Simulation summary

Crystal; Space group; System; Method; Pairing energy for (N_{O}–Sc_{Hf}) (q = +1) formed from N_{O} (q = +2) + Sc_{Hf} (q = -1) (positive means attraction) [eV]; Pairing energy for (N_{O}–Sc_{Hf}) (q = -2) formed from N_{O} (q = -1) + Sc_{Hf} (q = -1) (positive means attraction) [eV]
monoclinic HfO2; P21/c; scandium–nitrogen complex (Sc_{Hf}–N_{O}); PBE0; 0.86; -0.39